Simulation summary

crystal	space group	system	method	result
TaB	No. 225	on the lattice of TaC	PBEsol+SOC	density of states within about 0.2 eV of the Fermi level 0.189 states/eV per atom; mean Fermi velocity 5.959 10⁵ m/s
half-Heusler SnPdZr	-	-	optB88-vdW	bulk modulus 115 GPa
NbW2S5Se	-	sheet, -1.5% uniaxial strain along a shortest lattice vector	PBE	transverse strain in the plane 0.347 %
VZrP	No. 62	-1.5% biaxial strain in the (100) plane	r2SCAN	density of states within about 0.4 eV of the Fermi level 0.449 states/eV per atom; energy relative to the unstrained cell 7.713 meV/atom; mean in-plane stress, positive in tension -5.331 GPa